{"formula": "short-circuited W(110)/Hf0.5Zr0.5O2(001)/W(110) capacitor with a polar Pca2_1 film", "case": "8 cation planes thick, ordered alloy, bcc W strained to fit the film, abrupt single-domain model, polarization counted from cubic fluorite, with 1/6 O removed for each outermost cation at its top interface, polarized away from the top interface, at the interface that the polarization points away from", "xc": "r2SCAN+rVV10", "remark": "not checked against measurements", "areal density of contacts from the film's Zr to the electrode's W [per nm²]": 13.9, "shortest length of contacts from the film's Zr to the electrode's W [Å]": 2.95, "mean length of contacts from the film's Zr to the electrode's W [Å]": 3.39}